W solute at the Σ9(114)[1$\bar{1}$0] STGB in bcc Mo, solute swapped for a Mo atom 2.9 Å from the plane of the boundary, one per 0.84 nm² of boundary area / r2SCAN (remark: this method missed its lab check) / segregation energy from a substitutional site in bulk Mo (negative if bound) 0.01 eV